Computed values

Within DFT-HSE06, LaCmO₂Br₂ (#99) is found to have a theoretical band gap of 5.32 eV.

Within DFT-HSE06, YCoOs (#74) is found to have a theoretical band gap of 0.00 eV.

C₁₁H₁₅FN₂O₅ (#5) was studied in DFT-HSE06, where its theoretical band gap equals 4.32 eV.

Within DFT-HSE06, Mg2Mn3O8 (R3m) is found to have a theoretical band gap of 3.21 eV.